{"formula": "α-NiS", "sg": "P63/mmc", "case": "started as P63mc", "xc": "RPBE", "remark": "doubtful: it includes the strain energy of another functional's geometry", "energy relative to the P-3m1 structure [meV/atom]": -0.02}
{"formula": "CrMoN2", "sg": "Pnnm", "xc": "r2SCAN", "remark": "doubtful", "calculated band gap [eV]": 0.00}
{"formula": "GeSi2O6", "sg": "C222", "case": "under uniaxial strain of +3% in the [001] direction", "xc": "HSE06@PBE", "calculated band gap [eV]": 6.43}
{"formula": "Fe3MnPtNi", "sg": "P3m1", "xc": "PBE", "net moment [μB/atom]": 1.65}